Simulation summary

Task: estimate the TPSS result for rhombohedral In2Al3P5 (space group #160) (-1% (0001) biaxial strain).
Answer: mean electron mass 0.34 m_e

Q: What does rVV10 give for monoclinic C22H18B2 (space group #14) (pressurized to 8 GPa)?
A: The mean electron mass is 1.28 m_e.

Task: estimate the PBEsol+D3(BJ) result for monoclinic H3PS4 (space group #8).
Answer: mean electron mass 1.21 m_e

Task: estimate the r2SCAN+rVV10 result for trigonal Zr2Sn2PtSe10 (space group #156) (remark: doubtful: the gap is so narrow that the bands may be inverted).
Answer: mean electron mass 0.43 m_e